Computed values

- MoS8TiW2 (P3m1), +1.5% uniaxial strain along [11-20]: PBE+D3(BJ) V/N 17.7 Å^3/atom